{"formula": "CdZnSe2", "sg": "P3m1", "xc": "PBE+D3(BJ)", "m_h* (harmonic average over directions) [mₑ]": 0.206}
{"formula": "CuGaW2O8", "sg": "#3", "xc": "DFT (PBE)", "remark": "doubtful", "m_h* (harmonic average over directions) [mₑ]": 3.280}
{"formula": "SnGeSi4N8", "sg": "Pm", "case": "+2.4% biaxial strain in the (001) plane, other dimensions held", "xc": "DFT (PBE)", "m_h* (harmonic average over directions) [mₑ]": 1.245, "mean in-plane normal stress in the tension-positive convention [GPa]": 9.325}
{"formula": "ordered In0.5Ga0.5N", "sg": "#156", "case": "(0001) plane strained biaxially by -1.2%", "xc": "DFT (PBEsol)", "remark": "doubtful: the gap is so narrow that the bands may be inverted", "m_h* (harmonic average over directions) [mₑ]": 0.156}
{"formula": "Cd2Be2S3Se", "sg": "#25", "xc": "PBE+D3", "remark": "doubtful", "m_h* (harmonic average over directions) [mₑ]": 0.460}
{"formula": "Sc2GaAlO6", "sg": "#8", "case": "uniaxial strain ε = +1.5% along [100]", "xc": "SCAN", "remark": "doubtful", "m_h* (harmonic average over directions) [mₑ]": 2.041}
{"formula": "MgNiO2", "sg": "#166", "case": "under biaxial strain of +2.4% in the (0001) plane, other dimensions fixed", "xc": "PW91", "remark": "doubtful", "m_h* (harmonic average over directions) [mₑ]": 4.410}
{"formula": "cubic NaTaO3", "sg": "#221", "xc": "WC", "remark": "doubtful", "m_h* (harmonic average over directions) [mₑ]": 1.612}
{"formula": "Cs3YBr6", "sg": "#225", "case": "at 6 gigapascals", "xc": "DFT (r2SCAN)", "remark": "doubtful", "m_h* (harmonic average over directions) [mₑ]": 0.869}
{"formula": "ordered Sn0.5Si0.5O2", "sg": "#5", "xc": "DFT (PBE)", "remark": "doubtful", "m_h* (harmonic average over directions) [mₑ]": 6.589}
{"formula": "ordered Ge0.5Si0.5O2", "sg": "#187", "xc": "DFT (PBE)", "remark": "doubtful", "m_h* (harmonic average over directions) [mₑ]": 1.873}
{"formula": "PbZnSSe", "sg": "R3m", "case": "on the lattice of CdZnSSe", "xc": "GLLB-SC", "m_h* (harmonic average over directions) [mₑ]": 0.478}
{"formula": "Sb2Se3", "sg": "#62", "case": "under biaxial strain of +2% in the (100) plane, other dimensions fixed", "xc": "DFT-LDA", "m_h* (harmonic average over directions) [mₑ]": 0.412, "total energy per atom referenced to zero strain [meV per atom]": 6.434, "mean in-plane normal stress in the tension-positive convention [GPa]": 1.861}
{"formula": "Pb4SSe2Te", "sg": "#160", "case": "(0001) plane strained biaxially by +0.5%", "xc": "DFT-LDA", "remark": "doubtful", "m_h* (harmonic average over directions) [mₑ]": 0.119}
{"formula": "24R-SiC", "case": "(0001) plane strained biaxially by -1%", "xc": "DFT (PBEsol)", "m_h* (harmonic average over directions) [mₑ]": 0.719, "total energy per atom referenced to zero strain [meV per atom]": 3.985, "mean in-plane normal stress in the tension-positive convention [GPa]": -6.204, "measured": "unstrained SiC (4H, P63mc): hole mass = 1 m_e (density-of-states)"}
{"formula": "ordered Hf0.75Zr0.25S2", "sg": "#164", "xc": "r2SCAN+rVV10", "m_h* (harmonic average over directions) [mₑ]": 0.767}
{"formula": "ordered Ge0.25Si0.75O2", "sg": "#5", "case": "(001) plane strained biaxially by -1%", "xc": "DFT (PBEsol)", "m_h* (harmonic average over directions) [mₑ]": 2.411}
{"formula": "ordered GaAs0.75P0.25", "sg": "#8", "case": "(001) plane strained biaxially by -2%", "xc": "r2SCAN+D3(BJ)", "m_h* (harmonic average over directions) [mₑ]": 0.209, "total energy per atom referenced to zero strain [meV per atom]": 8.680, "mean in-plane normal stress in the tension-positive convention [GPa]": -3.267}
{"formula": "LiCuS", "sg": "#194", "xc": "PBE+D3", "m_h* (harmonic average over directions) [mₑ]": 0.299}
{"formula": "Na4MoWO8", "sg": "#216", "case": "uniaxial strain ε = +1.2% along [110]", "xc": "optB88-vdW", "m_h* (harmonic average over directions) [mₑ]": 3.781}
{"formula": "pyrite-type RuS2", "sg": "#205", "xc": "DFT (PBEsol)", "m_h* (harmonic average over directions) [mₑ]": 0.945}
{"formula": "ScInGa2O6", "sg": "#8", "case": "(001) plane strained biaxially by +2%", "xc": "DFT (PBE)", "remark": "doubtful", "m_h* (harmonic average over directions) [mₑ]": 4.342}
{"formula": "Na2Cd3Se4", "sg": "#215", "xc": "MS2", "m_h* (harmonic average over directions) [mₑ]": 0.379}
{"formula": "AlNbO4", "sg": "P-4m2", "case": "at 10 GPa", "xc": "optB86b-vdW", "remark": "doubtful", "m_h* (harmonic average over directions) [mₑ]": 1.097}
{"formula": "ordered Na2S0.5Se0.5", "sg": "#38", "case": "keeping the Ag4SSe lattice", "xc": "DFT (PBE)", "m_h* (harmonic average over directions) [mₑ]": 0.603}
{"formula": "SnMgSiGeN4", "sg": "#8", "case": "(001) plane strained biaxially by +1%", "xc": "DFT (r2SCAN)", "remark": "doubtful", "m_h* (harmonic average over directions) [mₑ]": 0.663}
{"formula": "MgZnO2", "sg": "Pmn21", "case": "+2% biaxial strain in the (001) plane, other dimensions held", "xc": "DFT (PBEsol)", "m_h* (harmonic average over directions) [mₑ]": 0.803, "total energy per atom referenced to zero strain [meV per atom]": 8.327, "mean in-plane normal stress in the tension-positive convention [GPa]": 5.678}
{"formula": "HfSnTe2Se2", "sg": "#5", "case": "uniaxial strain ε = +0.75% along [100]", "xc": "GLLB-SC", "m_h* (harmonic average over directions) [mₑ]": 0.740}
{"formula": "Sr2ScNbO6", "sg": "#87", "case": "+3% strain along [100], no Poisson relaxation", "xc": "LAK", "remark": "doubtful", "m_h* (harmonic average over directions) [mₑ]": 2.010}
{"formula": "Y2HfZrO7", "sg": "#8", "case": "keeping the Y2HfTiO7 lattice", "xc": "DFT (PBE)", "remark": "doubtful", "m_h* (harmonic average over directions) [mₑ]": 3.222}
{"formula": "Ti2N2S", "sg": "Cmc21", "xc": "DFT (PBEsol)", "remark": "doubtful", "m_h* (harmonic average over directions) [mₑ]": 1.516}
{"formula": "Ge2CO6", "sg": "#5", "case": "[010], [100] shear strain component = +3%", "xc": "DFT (PBEsol)", "m_h* (harmonic average over directions) [mₑ]": 3.584, "total energy per atom referenced to zero strain [meV per atom]": 1.067, "shear stress τ [GPa]": 1.018}